Crystal, Symmetry, System, Functional, Result
Nb7Ge, "P4/nmm, No. 129", -, r2SCAN meta-GGA, average volume per atom 17.6 Å³/atom
BaB8, Im-3m, -, r2SCAN meta-GGA, ΔE_f -0.30 eV/atom
Pd12Co2Cu2S7, "P-43m, No. 215", -, r2SCAN meta-GGA, shear modulus G 42 GPa; Young's modulus E 113 GPa
Al2Mn4B4PoO12, "I-42m, No. 121", -, r²SCAN+U, net magnetization 0.00 Bohr magnetons per atom
BiFe3O6, P63/mcm, -, r²SCAN+U+rVV10, average volume per atom 12.6 Å³/atom
Zn5Au3La, "P4/nmm, No. 129", NM calculation, r2SCAN meta-GGA, ΔE_f -0.41 eV/atom
CrSeS (100), "C2/m, No. 12", -, r²SCAN+rVV10, WF 6.15 eV
PtHf4Si5, "P2_1/m, No. 11", -, r2SCAN meta-GGA, calculated energy gap 0.00 eV